Calculated properties

With PBEsol, we obtain for a (100)-oriented surface of IrCu [P4/nmm, No. 129] (d_slab = 10.8 Å) a surface energy per unit area of 2.72 J/m2.
Calculations on the (001) surface of AgSn2Bi [Cmcm] (12.8 Å film) with r2SCAN yield a surface energy per unit area of 0.49 J/m2.